DFT results

Task: estimate the ωB97M-V/SMD//B3LYP-D4 with 12 explicit outer waters result for the aqueous equilibrium [Ce(H2O)9]⁴⁺ + F⁻ ⇌ [CeF(H2O)7]³⁺ + 2 H2O (remark: this method missed its lab check; the method's mean absolute error on like measurements is 1.8 log units).
Answer: log K for binding at 25 °C 6.3 and standard free energy of reaction (ΔG°_r, 25 °C) -35.8 kJ/mol

Task: estimate the r²SCAN-D4/SMD//B3LYP-D4 with no outer waters result for the aqueous-phase ligand substitution [Cu(H$_2$O)$_6$]²⁺ + C$_5$H$_7$O$_2$⁻ → [Cu(C$_5$H$_7$O$_2$)(H$_2$O)$_4$]⁺ + 2 H$_2$O (ligand, in any protonation state: acetylacetonate) (remark: the same calculation in ωB97M-V/SMD missed its lab check; the method's mean absolute error on like measurements is 8.8 log units).
Answer: log K for binding at 25 °C 22.3